compound & symmetry & system & experimental value & method & calculated E$_{gap}$ [eV] \\
\hline
LiH2OCl & Cmcm & -0.75% biaxial strain in the (100) plane & - & HSE06 & 6.85 \\
wurtzite aluminum phosphide & P6$_{3}$mc & on the lattice of GaP & unstrained AlP (phase not stated): band gap 2.45 eV (approximate) & GW (G₀W₀@PBE) & 2.77 \\
clausthalite (lead selenide) & - & -0.8% biaxial strain in the (001) plane & unstrained PbSe (cubic, Fm-3m): band gap 0.28 eV & GW (G₀W₀@PBE) & 0.73 \\
tetragonal BaTiO3 & P4mm & +0.5% uniaxial strain along [001] & unstrained BaTiO3 (perovskite, P4mm): band gap 3.3 eV (approximate) & GW (G₀W₀@PBEsol) & 3.43 \\